Calculated properties

DFT-PBEsol gives RbBC4N4 (space group #88) a calculated maximum gap around the Fermi energy of 6.181 eV and a calculated energy of the lowest unoccupied state relative to the highest occupied state of 6.181 eV.
mBEEF gives a Ge-for-W substitution (GeW) in SrWO4 (space group #15) (1/4 substitution) a calculated maximum gap around the Fermi energy of 3.702 eV and a calculated energy of the lowest unoccupied state relative to the highest occupied state of 0.529 eV.
hybrid DFT (HSE06) gives Ga2Al2As3Sb (space group Cm) a calculated maximum gap around the Fermi energy of 0.813 eV and a calculated energy of the lowest unoccupied state relative to the highest occupied state of 0.813 eV.
hybrid DFT (HSE06) gives a neutral Rb vacancy in Rb2CuTaS4 (space group Fddd) (32-atom cell) a calculated maximum gap around the Fermi energy of 3.024 eV, a calculated energy of the lowest unoccupied state relative to the highest occupied state of 0.000 eV, a net spin magnetisation per cell of 1 μ_B and a maximum local spin moment of 0.139 μ_B.
PBEsol+D3(BJ) predicts that an I-for-Br substitution (IBr) (4-fold site) in RbBr2Cl (space group #2) (1/12 substitution) has a calculated maximum gap around the Fermi energy of 2.088 eV and a calculated energy of the lowest unoccupied state relative to the highest occupied state of 2.088 eV.
hybrid DFT (HSE06) gives delafossite YCuO2 (space group #166) a calculated maximum gap around the Fermi energy of 3.961 eV and a calculated energy of the lowest unoccupied state relative to the highest occupied state of 3.961 eV. As measured, YCuO2 (phase not stated) has an optical gap of 3.5 eV.
vdW-DF gives ZrTiGe4O12 (space group #5) a calculated maximum gap around the Fermi energy of 3.434 eV and a calculated energy of the lowest unoccupied state relative to the highest occupied state of 3.434 eV.
DSH gives Ba2LaNbO6 (space group C2/m) a calculated maximum gap around the Fermi energy of 5.756 eV and a calculated energy of the lowest unoccupied state relative to the highest occupied state of 5.756 eV.
hybrid DFT (HSE06) predicts that a S-for-O substitution (SO) (site 1 of 3) in Ba2CuSi2O7 (space group #113) (1/28 substitution) (remark: doubtful) has a calculated maximum gap around the Fermi energy of 3.360 eV.
mTASK predicts that Ta2VO6 (space group #136) (remark: not the ground state) has a calculated maximum gap around the Fermi energy of 0.681 eV and a calculated energy of the lowest unoccupied state relative to the highest occupied state of 0.681 eV.
DFT-PBEsol gives Ba2BiI (space group #166) a calculated maximum gap around the Fermi energy of 0.757 eV and a calculated energy of the lowest unoccupied state relative to the highest occupied state of 0.757 eV.
hybrid DFT (HSE06) predicts that a Bi-for-Zn substitution (BiZn) in KLiZnO2 (space group #12) (1/6 substitution) has a calculated maximum gap around the Fermi energy of 1.634 eV, a calculated energy of the lowest unoccupied state relative to the highest occupied state of 1.533 eV, a net spin magnetisation per cell of 1 μ_B and a maximum local spin moment of 0.353 μ_B.